Computed values

With DFT (r2SCAN), we obtain for La on the Zr site (4-fold site) in Zr3GeO8 (space group I-42m) (on 1 of 6 sublattice sites) a length of lattice vector a of 5.135 Å, a unit cell dimension c of 10.57 Å, a mean distance between the dopant and its 4 nearest neighbours of 2.352 Å and a relative change in volume per atom of 5.424 %.

With DFT-PBEsol, we obtain for Zr6CoIn2 (space group P-62m) a single-crystal elastic constant C33 of 165.5 GPa, a single-crystal elastic constant C44 of 43.26 GPa and a polycrystalline Poisson's ratio ν (Hill average) of 0.319.